[r2SCAN] Ti2NiC (No. 63): ρλ along the worst axis = 64.6 ×10⁻¹⁶ Ω m²